First-principles data

Calculations on TiSrAs₂O₈ [C2/c] with DFT (r2SCAN) yield an As-site bond length averaged over the 4 nearest neighbours of 1.695 Å.
Calculations on In3AlAs4 [Cm] with DFT (r2SCAN) yield an As-site bond length averaged over the 4 nearest neighbours of 2.599 Å.
Calculations on InAl$_5$As$_5$Sb [Cm] with DFT (r2SCAN) yield an As-site bond length averaged over the 4 nearest neighbours of 2.508 Å.
With hybrid DFT (HSE06), we obtain for SrTa$_2$As$_2$O$_{11}$ [Cm] an As-site bond length averaged over the 4 nearest neighbours of 1.686 Å.
Calculations on In$_4$Al$_2$NAs$_5$ [Pm] with DFT (r2SCAN) yield an As-site bond length averaged over the 4 nearest neighbours of 2.556 Å.
With DFT (r2SCAN), we obtain for InGaAl₄As₄P₂ [Cm] an As-site bond length averaged over the 4 nearest neighbours of 2.474 Å.